First-principles data

Task: estimate the PBE0 result for Al2As3B2P (Pm) (remark: doubtful: it includes the strain energy of another functional's geometry).
Answer: mixing energy relative to AlBP2 and AlBAs2 in the Pmn21 structure 31.65 meV atom⁻¹